Simulation summary

With r2SCAN, we obtain for GaGeO3 (space group P-31m) (-3.6% uniaxial strain along [11-20], other dimensions held) an energy relative to the unstrained cell of 15.26 meV/atom and a uniaxial stress, positive in tension of -11.15 GPa.

Calculations on B2AsSb (space group P-4m2) (-2.25% uniaxial strain along [001]) with PBEsol yield an energy relative to the unstrained cell of 4.970 meV/atom and a uniaxial stress, positive in tension of -4.411 GPa.

With PBEsol, we obtain for Ga4Al2P3As3 (space group P-4m2) (+4.5% uniaxial strain along [100]) an energy relative to the unstrained cell of 15.11 meV/atom and a uniaxial stress, positive in tension of 4.908 GPa.

Calculations on CsCu2BiCl6 (space group R-3) (-1% uniaxial strain along [0001]) with LDA yield an energy relative to the unstrained cell of 0.106 meV/atom and a uniaxial stress, positive in tension of -0.113 GPa.

With PET-OMAD-S (machine-learned potential), we obtain for ordered In0.75Ga0.25As (space group P-4m2) (+1.5% biaxial strain in the (110) plane) an energy relative to the unstrained cell of 2.524 meV/atom and a mean in-plane stress, positive in tension of 1.016 GPa.

With r2SCAN, we obtain for orthorhombic LaGaO3 (space group Pnma) (-1.5% biaxial strain in the (001) plane) an energy relative to the unstrained cell of 4.954 meV/atom and a mean in-plane stress, positive in tension of -4.618 GPa.

With r2SCAN, we obtain for PbN3Cl (space group P21/m) (+2.4% uniaxial strain along [001], other dimensions held) an energy relative to the unstrained cell of 1.730 meV/atom and a uniaxial stress, positive in tension of 1.296 GPa.

Calculations on ordered KTa0.5Nb0.5O3 (space group Imm2) (-2% biaxial strain in the (010) plane) with MACE-MPA-0 (machine-learned potential) (remark: doubtful: the cell's symmetry or starting geometry may have kept it from a lower structure) yield an energy relative to the unstrained cell of 7.330 meV/atom and a mean in-plane stress, positive in tension of -4.742 GPa.

With PET-OMAD-S+D3(BJ) (machine-learned potential), we obtain for B3 beryllium telluride (+1.5% biaxial strain in the (111) plane) an energy relative to the unstrained cell of 4.223 meV/atom and a mean in-plane stress, positive in tension of 2.087 GPa.

With LDA, we obtain for Ca3GaO (space group Pm-3m) (-1.6% biaxial strain in the (001) plane) (remark: doubtful: the k-mesh, or the interpolation on it, may be too coarse) an energy relative to the unstrained cell of 3.925 meV/atom and a mean in-plane stress, positive in tension of -1.653 GPa.

Calculations on ordered PbS0.4Se0.4Te0.2 (space group R3m) (+2% uniaxial strain along [0001]) with AM05 yield an energy relative to the unstrained cell of 1.710 meV/atom and a uniaxial stress, positive in tension of 1.002 GPa.

With PBEsol, we obtain for zinc-blende SiGe (space group F-43m) (+3.6% uniaxial strain along [001]) an energy relative to the unstrained cell of 9.513 meV/atom and a uniaxial stress, positive in tension of 4.045 GPa.

With r2SCAN, we obtain for TiSiC2 (space group P-4m2) (+1% uniaxial strain along [001]) an energy relative to the unstrained cell of 0.844 meV/atom and a uniaxial stress, positive in tension of 2.392 GPa.

Calculations on GeSi2 (space group P-3m1) (-3% biaxial strain in the (0001) plane) with SCAN+rVV10 yield an energy relative to the unstrained cell of 28.82 meV/atom and a mean in-plane stress, positive in tension of -7.732 GPa.

Calculations on BaCa4Te5 (space group C2/m) (-4.5% biaxial strain in the (001) plane, other dimensions held) with r2SCAN yield an energy relative to the unstrained cell of 46.54 meV/atom and a mean in-plane stress, positive in tension of -5.348 GPa.

With EAM (force field), we obtain for W5Ag (space group Cmmm) (+1% biaxial strain in the (001) plane) an energy relative to the unstrained cell of 4.477 meV/atom and a mean in-plane stress, positive in tension of 4.285 GPa.

Calculations on cadmium silicon diphosphide chalcopyrite (+1% biaxial strain in the (100) plane) with SevenNet-l3i5 (machine-learned potential) yield an energy relative to the unstrained cell of 1.125 meV/atom and a mean in-plane stress, positive in tension of 0.821 GPa.

With PBEsol, we obtain for ordered Ga0.5Al0.5BSb2 (space group Pmm2) (+1% biaxial strain in the (001) plane) an energy relative to the unstrained cell of 1.502 meV/atom and a mean in-plane stress, positive in tension of 1.107 GPa.

Calculations on niggliite (PtSn) (+0.8% biaxial strain in the (11-20) plane) with PET-OMAD-S (machine-learned potential) yield an energy relative to the unstrained cell of 1.489 meV/atom and a mean in-plane stress, positive in tension of 1.467 GPa.

Calculations on CaB2SiO6 (space group R-3) (-1% biaxial strain in the (11-20) plane) with MACE-MPA-0 (machine-learned potential) yield an energy relative to the unstrained cell of 1.813 meV/atom and a mean in-plane stress, positive in tension of -3.046 GPa.

Calculations on Ta2Pb (space group I4/mmm) (-2.4% biaxial strain in the (110) plane) with MACE-MPA-0 (machine-learned potential) yield an energy relative to the unstrained cell of 26.23 meV/atom and a mean in-plane stress, positive in tension of -9.825 GPa.

With PET-MAD-S 1.6 (machine-learned potential), we obtain for FrPtF6 (space group R-3m) (-1% biaxial strain in the (0001) plane) (remark: doubtful: it relaxed to a cell whose proportions differ from the given one's by over 8%) an energy relative to the unstrained cell of 0.431 meV/atom and a mean in-plane stress, positive in tension of -0.363 GPa.

Calculations on In2SnBi2 (space group C2/m) (+0.5% biaxial strain in the (100) plane) with PBEsol yield an energy relative to the unstrained cell of 0.322 meV/atom and a mean in-plane stress, positive in tension of 0.322 GPa.

Calculations on ordered Sr0.5Ca0.5YAu2Zn2 (space group C2/m) (-2.4% biaxial strain in the (001) plane) with MACE-MPA-0 (machine-learned potential) yield an energy relative to the unstrained cell of 6.553 meV/atom and a mean in-plane stress, positive in tension of -1.903 GPa.

With rigid-ion Morse (force field), we obtain for θ-Al2O3 (space group C2/m) (+2.4% uniaxial strain along [100], other dimensions held) an energy relative to the unstrained cell of 4.429 meV/atom and a uniaxial stress, positive in tension of 6.536 GPa.

With PET-OMat-S (machine-learned potential), we obtain for TaCoRh (space group C2/m) (-1.5% biaxial strain in the (001) plane) an energy relative to the unstrained cell of 8.436 meV/atom and a mean in-plane stress, positive in tension of -6.472 GPa.

With rVV10, we obtain for AlBN2 (space group P-4m2) (-4.5% uniaxial strain along [100], other dimensions held) an energy relative to the unstrained cell of 32.49 meV/atom and a uniaxial stress, positive in tension of -28.96 GPa.

Calculations on ordered In0.5Ga0.5Te (space group P3m1) (-1.2% biaxial strain in the (0001) plane) with rVV10 yield an energy relative to the unstrained cell of 2.026 meV/atom and a mean in-plane stress, positive in tension of -0.796 GPa.

Calculations on BeHF (space group I212121) (-3% biaxial strain in the (100) plane) with MS1 yield an energy relative to the unstrained cell of 5.374 meV/atom and a mean in-plane stress, positive in tension of -2.175 GPa.

Calculations on Al4SiC4 (space group P63mc) (+1.5% uniaxial strain along [11-20]) with LDA yield an energy relative to the unstrained cell of 2.516 meV/atom and a uniaxial stress, positive in tension of 4.919 GPa.

Calculations on ZnO (zinc monoxide) (space group F-43m) (+4.5% uniaxial strain along [001], other dimensions held) with Tersoff (force field) yield an energy relative to the unstrained cell of 14.95 meV/atom and a uniaxial stress, positive in tension of 8.924 GPa.

With PBEsol+D3(BJ), we obtain for Cs2SrF4 (space group I4/mmm) (+1% biaxial strain in the (001) plane, other dimensions held) an energy relative to the unstrained cell of 1.578 meV/atom and a mean in-plane stress, positive in tension of 1.110 GPa.